Simulation summary

Calculations on CH₃C(C)CH on Ru(0001) with rev-vdW-DF2 yield a nearest-neighbour C_ads–Ru_surf distance of 1.99 Å, a largest C-C bond length inside the adsorbate of 1.50 Å and a longest C-H bond length in the adsorbate of 1.11 Å.